Calculated properties

1. diamond cubic Si (Fd-3m), vacancy of Si next to interstitial F, charge 0, spin 1/2, about Cs symmetry, nucleus: Si with 4 Si at 2.36 Å, 5.85 Å from the atom with the most spin, mean of 2 alike: DD-PBE0 on HSE06 geometries (remark: the isotropic part lacks core polarization) ²⁹Si a$_{iso}$ -17.4 MHz, ²⁹Si dipolar hyperfine coupling T (A∥ = a$_{iso}$ + 2T) -2.14 MHz